Simulation summary

Formula & Space group & Case & Theory & Remark & Result \\
\hline
SnCd₄S₃Te₂ & Cm & neutral Cd vacancy (V_Cd) (site 2 of 4), supercell of 30 atoms & OFR2 & - & density of states within about 0.4 eV of the Fermi level 0.215 states/eV per atom \\
PtSnO₄ & Cmmm & (010)-oriented surface, 6.6 Å thick & MS0 & doubtful: it includes the strain energy of another functional's geometry & surface energy 1.12 J/m² \\